DFT results

formula & symmetry & case & observed & functional & remark & result \\
\hline
In6AlSb7 & #119 & In-site Ga (site 1 of 3), substituted fraction x = 1/12 & - & DFT-PBEsol & doubtful: it relaxed to a cell whose proportions differ from the given one's by over 8% & ΔE_sub -0.04 eV \\
bismuth trisulfide & #167 & (0001) slab, t_film = 6.2 Å & bulk Bi2S3 (orthorhombic, Pnma): band gap = 1.3 eV & PBEsol+D3(BJ) & - & calculated energy band gap 1.13 eV \\
Ti4RuPd & #123 & (110) slab, t_film = 4.3 Å & - & DFT (r2SCAN) & - & E_surf 2.14 J/m^2 \\
La2Ir2ZnPd & #12 & - & - & DFT (LDA) & doubtful: it includes the strain energy of another functional's geometry & mixing energy relative to LaIrPd and LaIrZn in the Imma structure -60.55 meV/atom \\
InAlS3 & #36 & 2D slab, number of layers: 2 & - & rVV10 & - & energy of cleavage 0.35 J/m^2 \\
Hf2Fe3Sn & P63/mmc & neutral Hf vacancy, 36-atom cell, from the pure elements & - & mBEEF & doubtful: it includes the strain energy of another functional's geometry & defect formation energy 3.20 eV \\
Ta4Rh & #87 & (110) slab, t_film = 5.0 Å & - & r2SCAN+D3(BJ)-ATM & - & electron work function 4.06 eV \\
L12 Pt3Ag & Pm-3m & Ga substituting for Pt, 8.33% Ga & - & OFR2 & - & density of states N(E) averaged over approximately EF ± 0.4 eV 0.810 states/eV per atom \\
Cs2MnBr6 & #225 & (111) slab, t_film = 12.2 Å & - & DFT-PBEsol & - & magnetic moment 0.33 Bohr magnetons per atom \\
Ba2CN2I2 & #12 & neutral I on the C site, 28 atoms per supercell & - & DFT (r2SCAN) & - & average displacement of first-nearest-neighbor atoms away from the defect site 0.468 Å; max. displacement of host atoms 0.512 Å \\
alpha-Ta2C & P-3m1 & Au substituting for Ta, 1 in 18 & - & r2SCAN+SOC & - & density of states N(E) averaged over approximately EF ± 0.4 eV 0.251 states/eV per atom \\
ZnSnSiO5 & #38 & - & - & DFT-PBEsol & - & length of lattice vector a 9.935 Å; lattice parameter b 3.699 Å; c-axis lattice parameter 9.785 Å \\